DFT results

yttrium metaborate (YB3O6) in Ibam, F-on-O substitution, site 8j at 0.07 0.16 0 | HSE06 hybrid DFT | ε(+1/-1) − E_v: 4.65 eV | E_c − ε(+1/-1): 2.27 eV